aluminum antimonide AlSb, point defect Ba_Al / r2SCAN+rVV10 / QTAIM charge of the Ba atom with the defect in the +1 charge state 1.24 e / QTAIM charge of the Ba atom with the defect in the 0 charge state 1.23 e / QTAIM charge of the Ba atom with the defect in the -1 charge state 1.22 e
BaF2 (111) surface, top Ba atom (originally bonded to 7 F) carrying 2 NMe2 (the surface has 2 F fewer), A = 1.48 nm² per surface cell / r2SCAN+rVV10 / Bader partial charge on the barium atom 1.66 e / summed ligand Bader charge -1.59 e / outward relaxation of the Ba atom 0.02 Å / bond length from the Ba atom to its nearest bonded surface atom 2.63 Å / number of bonds anchoring the barium atom to the surface that remain 5
2H-MoTe2 (P63/mmc), Ba on Mo's site / r2SCAN+rVV10 (remark: this charge state isn't settled) / QTAIM charge of the Ba atom with the defect in the 0 charge state 1.07 e / QTAIM charge of the Ba atom with the defect in the -2 charge state 1.05 e / QTAIM charge of the Ba atom with the defect in the -3 charge state 1.03 e